Computed values

In5Al3Sb8 (Cm), neutral Sb vacancy (site 5 of 8), 48-atom cell, from the pure elements by SevenNet-0+D3(BJ) (machine-learned potential) → E_form 1.39 eV
Co4NiSi5 (P4/m), neutral nickel antisite on the silicon site (8-fold site), 30-atom cell, from the pure elements by DFT-r2SCAN (remark: doubtful: the run may have ended in a false, metastable or unconverged electronic or spin state) → E_form -1.01 eV
Mg3Y3IrZn2 (P31m), neutral carbon interstitial defect, 27-atom cell, from the pure elements by PET-MAD-S 1.6 (machine-learned potential) → E_form 0.55 eV
Zr4AlN3 (P63/mmc), neutral nitrogen vacancy (site 1 of 2), 48-atom cell, from the pure elements by PET-MAD-S 1.6 (machine-learned potential) → E_form 3.12 eV